When BaAg (Pnma) is calculated with DFT-r2SCAN, the highest mode slope is 6.8 cm-1/GPa, the highest mode Gruneisen parameter is 1.70, the least Gruneisen parameter of modes from 50 cm-1 is 0.5 and the bulk modulus is 23 GPa.
We ran r²SCAN+rVV10 on K$_2$Ni$_2$Se$_5$ (#15) and found that its formation energy is -0.61 eV per atom.